HSE06 gives a (100)-oriented SbTeSe surface (C2/m) (thickness t = 12.5 Å) an E_vac − E_F of 5.64 eV.
r²SCAN gives indium aluminum antimonide (InAl₄Sb₅) (Imm2) an E_form of -0.25 eV per atom.
PBEsol predicts that the Sr-Ir-Ga compound Sr₃Ir₂Ga₄ (C2/m) has a cell volume per atom of 22.8 A^3/atom.
HISS predicts that a sheet of Mo2SSe2Te (Cm) (3 layers) (remark: doubtful) has a directionally averaged hole effective mass (harmonic mean) of 1.240 m_e.
PET-OMAD-S (machine-learned potential) predicts that Ti₃VC₂Sb₂ (P3m1) has an E_form of -0.70 eV per atom.
PBEsol predicts that the V-Co compound VCo₈ (I4/mmm) (remark: doubtful) has an E_form of -0.04 eV per atom.
PBEsol predicts that the (101) facet of Zr-Ti-Ga compound Zr₂TiGa₂ (P4/mbm) (thickness t = 11.6 Å) has a surface energy γ of 2.12 J/m2.
LDA predicts that the V-Pd compound VPd (P4/nmm) (remark: doubtful: it includes the strain energy of another functional's geometry) has an E_form of -0.18 eV per atom.
HSE06+D3(BJ) predicts that oxygen substituting for fluorine (OF) (site 6 of 6) in ZnAs₂F₁₂ (P1̄) (substitution level 1/36) (remark: doubtful: it includes the strain energy of another functional's geometry) has a substitution energy E_sub of 3.48 eV.
r²SCAN+SOC predicts that the (001) surface of Pd6Au5In (Immm) (6.2 Å film) (remark: doubtful: it includes the strain energy of another functional's geometry) has a surface energy γ of 1.38 J/m2.
r²SCAN gives the (101̄0) facet of Mo-Co-Al compound Mo₃Co₃Al₂ (R32) (thickness t = 10.0 Å) a DOS near E_F (about ±0.2 eV) of 0.921 states/eV per atom.
optB88-vdW predicts that 2H-TaS₂ has a DOS near E_F (about ±0.4 eV) of 0.646 states/eV per atom.
HSE06 predicts that iron substituting for zirconium (FeZr) in ZrGeO₄ (C2/c) (substitution level 1/4) (remark: doubtful: it includes the strain energy of another functional's geometry) has a substitution energy E_sub of 9.86 eV.
SevenNet-l3i5 (machine-learned potential) predicts that the Sr-La-Ag-In compound SrLaAgIn (F4̄3m) has an E_form of -0.38 eV per atom.
LDA gives Mg3ZnIn4As4Se4 (R3m) (remark: doubtful: it includes the strain energy of another functional's geometry) an energy relative to the composition-weighted average of ZnInAsSe and MgInAsSe in their R3m forms of 1.143 meV atom⁻¹.
r²SCAN predicts that Ru₂PdNiSiGe₃ (Cm) has a D_calc of 8.813 g/cm³, an average nearest-neighbor distance of 2.425 Å, a unit-cell edge length a of 11.26 Å, a b of 6.361 Å, a unit cell dimension c of 8.547 Å and a β angle of the conventional unit cell of 130.9 degrees.
r²SCAN predicts that selenium substituting for tellurium (Se_Te) (4-fold site) in vanadium silver telluride (V₄AgTe₈) (I4̄m2) (substitution level 1/16) has a DOS near E_F (about ±0.4 eV) of 0.493 states/eV per atom, a degree of spin polarisation around E_F of 39.22 %, a total magnetic moment per cell of 13.76 μ_B and a largest single-site spin moment (m_max) of 1.941 μ_B.
r²SCAN gives lead substituting for indium (PbIn) (next to 2 Sb and 4 Se) in In₂SbSe (P4/mmm) (substitution level 1/16) a unit-cell edge length a of 4.240 Å, a unit cell dimension c of 5.955 Å, an average distance from the dopant site to its 6 nearest neighbors of 3.064 Å and a volume change per atom of 0.917 %.
HSE06 gives platinum substituting for aluminum (PtAl) in MoSi2-type Au₂Al (I4/mmm) (substitution level 1/9) a substitution energy E_sub of 0.94 eV.
r²SCAN gives aluminum substituting for tin (AlSn) in Ti-Co-Sn compound Ti₄CoSn (P4/mcc) (substitution level 1/4) a unit-cell edge length a of 6.197 Å, a unit cell dimension c of 5.240 Å, an average distance from the dopant site to its 10 nearest neighbors of 2.765 Å and a volume change per atom of -1.705 %.
r²SCAN predicts that a neutral N vacancy (site 4 of 5) in In2Al3N5 (R3m) (40-atom cell) (remark: doubtful) has a total magnetic moment per cell of 0.500 μ_B and a largest single-site spin moment (m_max) of 0.018 μ_B.
mBJ gives BaSrCaPbSe₄ (P2/m) (remark: doubtful) a directionally averaged hole effective mass (harmonic mean) of 0.621 m_e.
r²SCAN predicts that the (11-20) surface of Ti2ZrMoC4 (R3m) (4.7 Å film) has an average nearest-neighbor distance of 2.103 Å, a vertical distance between the film's topmost and bottommost nuclei of 3.198 Å and a separation of the closest pair of atoms of 2.016 Å.
rev-vdW-DF2 predicts that the (110) surface of AgBSe2 (I-42d) (10.0 Å film) has an ionization potential of 5.56 eV.